First-principles data

formula	symmetry	functional	remark	result
CsSrInCl6	P312	r2SCAN+D3(BJ)	-	volume 36.2 Å³ per atom
Br3IMo2O2	No. 1	HSE06 hybrid DFT	doubtful: it includes the strain energy of another functional's geometry	formation energy -1.05 eV/atom
O6ScSr2Ta	No. 87	BEEF-vdW	-	volume 13.5 Å³ per atom
GePb5Sn2	No. 160	DFT (PBEsol)	without LO-TO splitting	top zone-centre optical mode 181 cm^-1